First-principles data

At the PBEsol on r²SCAN+rVV10 geometries level, a free-standing (100) film of 8 cation layers cut from tetragonal (P42/nmc) ZrO2 (indexed on a 3.6 × 3.6 × 5.2 Å cell, 2×1 cell, bare) (remark: not checked against measurements; it may have no barrier to the lower form; only metastable) shows a surface energy (mean of both faces) of 1.6 J/m2, an energy relative to the bulk monoclinic (P21/c) phase of 540.6 meV per cation and a magnitude of the difference between its faces' vacuum levels of 1.27 eV.
At the HSE06 on r²SCAN+rVV10 geometries level, an unsupported 2-cation-layer (010) slab cleaved from ferroelectric o-Hf0.5Zr0.5O2 (Pca21) (c-axis polarization, alternating hafnium and zirconium planes, H2O uptake of 2 per 27 Å² per side) (remark: the same calculation in r2SCAN+rVV10 missed its lab check) shows a surface energy (mean of both faces, relative to the crystal and free H2O at 0 K) of -0.1 J/m2.
According to LDA on r²SCAN+rVV10 geometries, an unsupported (210) thin film of brookite-phase TiO2 with 4 cation layers (top and bottom surfaces each with 7 H2O added per 73 Å², Miller indices of the 9.2 × 5.4 × 5.1 Å cell) (remark: the same calculation in r2SCAN+rVV10 missed its lab check) has a surface energy (mean of both faces, relative to the crystal and free H2O at 0 K) of -1.0 J/m2 and an energy change from the bare film (per H2O taken up, negative if favorable) of -1.298 eV.
At the r²SCAN+rVV10 level, a free-standing (110)-cut membrane of rutile-structured SnO2 (P42/mnm) comprising 4 cationic layers (2×1 surface cell, 43 Å², top and bottom faces each with 1 substitutions of 2 F for one O) (remark: not checked against measurements) shows a surface energy (mean of both faces, relative to the crystal and free HF and H2O at 0 K) of 0.7 J/m2, an energy relative to the bulk rutile (P42/mnm) phase and free HF and H2O at 0 K of 232.4 meV per cation, an energy change from the bare film (per O replaced by 2 F, taking up HF and giving off H2O, negative if favorable) of -2.207 eV, a magnitude of the difference between its faces' vacuum levels of 0.00 eV and a change in ionisation energy from the bare film (from the bulk band edge, mean of both faces) of 0.80 eV.
At the one-shot HSE06 on r²SCAN+rVV10 orbitals and geometries level, an unsupported 6-cation-layer (010) slab cleaved from ferroelectric o-HfO2 (Pca21) (polar axis along c, 2 NH3 adsorbed on each surface per 26 Å² cell) (remark: not checked against measurements) shows a surface energy (mean of both faces, relative to the crystal and free NH3 at 0 K) of 0.6 J/m2 and an energy relative to the bulk monoclinic (P21/c) phase and free NH3 at 0 K of 241.3 meV per cation.